Computed values

Ta(CH₃)₂* → Ta(CH₃)* + CH₃* on Al-terminated Al₃Ta(110) by r2SCAN+rVV10//rev-vdW-DF2 (remark: this method puts whole depositions too far uphill) => reaction energy with each species adsorbed separately 0.65 eV
reaction Ru(dmpd)* + O* → Ru(CH3C(CH)CHC(CH2)CH3)* + OH* on Ru(0001), dmpd: 2,4-dimethylpentadienyl by optB88-vdW//rev-vdW-DF2 (remark: this method puts whole depositions too far uphill) => reaction energy with each species adsorbed separately 0.40 eV
dissociation of adsorbed NiI₂ into adsorbed NiI and I on Ni(111) by r2SCAN+rVV10//rev-vdW-DF2 (remark: this method puts whole depositions too far uphill) => reaction energy with each species adsorbed separately 0.22 eV
dissociation of adsorbed CH₃F into adsorbed CH₃ and F on Rh(211) by optB88-vdW//rev-vdW-DF2 (remark: not checked against measurements) => reaction energy with each species adsorbed separately -1.09 eV